- gaseous OsBr3⁻, quintet, anion of: osmium tribromide: ωB97X-D3(BJ) harm. freq. (mode 1/6, ascending) 32 1/cm, harm. freq. (mode 2/6, ascending) 33 1/cm, harm. freq. (mode 3/6, ascending) 62 1/cm, harm. freq. (mode 4/6, ascending) 203 1/cm, harm. freq. (mode 5/6, ascending) 223 1/cm, harm. freq. (mode 6/6, ascending) 223 1/cm
- GaAs(100)-(2×2), ending in As-S pairs, surface S atom (bonded to As and 2 Ga; 0.4 Å below the surface's top heavy atom; one of 4 alike): HSE06 ΔSCF on r2SCAN+rVV10 geometries (remark: its lab check passed, but had no case like this) S 2p3/2 binding energy (referenced to the vacuum level, calibrated to one measured line) 167.03 eV
- gas-phase ion-pair formation e⁻ + GeMe2 → GeMe⁺ + CH3⁻ + e⁻: PBE0-D3(BJ)//ωB97X-D3(BJ) (remark: not checked against measurements; a structure keeps a stray imaginary mode) thermochemical onset at 0 K 9.76 eV
- rutile phase of TiO2, (111) film, in-plane lattice parameters shifted 50% of the way to those of WO2, space group C2/c, axes a ≤ b as in the ideal rutile cell: r2SCAN+rVV10 (remark: this method missed its lab check; r2SCAN+rVV10 missed a lab check of how strain shifts anatase's soft mode; undoped rutile TiO2 comes out much too soft) soft phonon frequency for polarization along a 105 1/cm, polar soft-mode frequency ωSM along b 105 1/cm, soft phonon frequency for polarization along c 87 1/cm, Δε_soft/ε_ion along a 0.27, soft-mode fraction of the ionic dielectric constant along b 0.27, soft-mode share of the c-axis lattice permittivity 0.40